formula; system; functional; remark; result
one Co atom on a perfect, vacancy-free 1T-PtS2 ML sheet (freestanding); adatom at its adsorption site, supercell with 48 sheet atoms; r2SCAN+rVV10; the spin state depends on the k-mesh; "absolute HOMO level on the vacuum scale, atom side -4.78 eV; E_LUMO − E_vac (atom side) -4.54 eV"
Pca2₁ Hf0.5Zr0.5O2 with an uncompensated oxygen-vacancy concentration of 1.56% of the O sublattice; fully relaxed, one Hf16Zr16O63 special quasirandom structure (SQS), single-domain, x_1 along the long axis and x_3 along P, with P referenced to fluorite; DFT (PBEsol); not checked against measurements; "elastic constant C11 377 GPa; elastic constant C22 379 GPa; elastic constant C33 358 GPa; elastic constant C23 124 GPa; elastic constant C13 115 GPa; elastic constant C12 151 GPa"